First-principles data

With rev-vdW-DF2, we obtain for an ordered monolayer of the phosphonic acid C6H2F5O3P (R-PO(OH)2 → RPO3H* + H*, R = pentafluorophenyl, H* on a surface anion) on clean monoclinic WO3(001) (1.84 molecules per nm², 1 per cell) (remark: protons moved, so the layer isn't quite the equation's product) a mean number of bonds to the surface of 1 per molecule and a bond length from the molecule's O to the surface's W of 2.15 Å.